Calculated properties

Compound & Space group & observed & Method & Remark & Theoretical Eg [eV] \\
\hline
K4Hg2PoSe & Amm2 & - & HSE & - & 0.28 \\
LaSc(BO3)2 & R-3 & - & HSE & - & 6.66 \\
orthorhombic ErScS3 & Pnma & - & HSE & 4f levels left out & 2.70 \\
trigonal Bi2Ni6O9 & P-3 & - & r2SCAN+U & - & 2.05 \\
hexagonal K5Cu3Hf4O12 & P-62m & - & HSEsol & - & 3.61 \\
Ag11CuV12F72 & P2/m & - & r²SCAN & - & 0.15 \\
CsNbTeO6 & P4122 & - & HSE & - & 3.80 \\
changchengite (BiIrS) & - & - & G0W0 with spin-orbit coupling & - & 1.10 \\
LiAs5O12 & Pm & - & HSE & - & 4.39 \\
monoclinic LiScU2O4Cl8 & C2/m & - & r2SCAN+rVV10 & - & 2.11 \\
tetragonal Sr13Bi6O4 & P4mm & - & r²SCAN & - & 0.61 \\
orthorhombic BaAg2SiSe4 & Ama2 & BaAg2SiSe4 (tetragonal, I-42m): band gap = 1.83 eV & HSE06 with spin-orbit coupling & - & 2.29 \\
monoclinic Ba2PaSb3 & C2/m & - & HSE & - & 0.97 \\
trigonal Li2LaAlO4 & P3121 & - & HSE & - & 5.45 \\
PbMgTeO6 & P-31c & - & HSE & - & 1.67 \\
orthorhombic K2LuHfO3N & Pmn21 & - & HSE & - & 4.32 \\
Ba4Sb2O & Pcca & - & r²SCAN & - & 0.68 \\
kesterite-type CZTS & - & - & HSE & - & 1.43 \\
alpha-chromium(III) phosphate & - & - & HSE & - & 4.47 \\
hexagonal ZnB6N6 & P-62m & - & HSE & - & 1.33 \\
trigonal Al7P5Se3 & P3m1 & - & DD-r2SCANH with spin-orbit coupling & - & 2.89 \\
monoclinic KMg2PTe & C2/m & - & HSE & - & 2.80 \\
CIPS (CuInP2S6) & Cc & - & HSE & - & 2.62 \\
rhombohedral Sr6Mg2As2Te5 & R-3m & - & r2SCAN+rVV10 & - & 1.82 \\
Tl3TaO4 & P63 & - & HSE & - & 3.61 \\
triclinic Bi3CuW3TeO16 & P1 & - & HSE & - & 1.17 \\
triclinic LiBa2Mg2Al5N8 & P-1 & - & HSE & - & 3.56 \\
tetragonal ScZr4N4 & I4/m & - & r²SCAN & - & 0.00 \\
tetragonal AgCuZnSnTe4 & I-4 & - & HSE & - & 0.43 \\
monoclinic NiPtSi2 & P21/m & - & r²SCAN & - & 0.00 \\
BaHf2Al20 & Fd-3m & - & r²SCAN & - & 0.00 \\
YBi2ScO8 & P2/c & - & HSE & - & 2.56 \\